Calculated properties

| formula | symmetry | system | method | work function Φ [eV] |
|---|---|---|---|---|
| monoclinic Pt$_{7}$Ag$_{5}$ (100) | P2/m | 11.9 Å film | HSE | 5.16 |
| hexagonal UPdSn (10$\bar{1}$0) | P6$_{3}$/mmc | 12.8 Å film | PBEsol+D3(BJ) | 4.70 |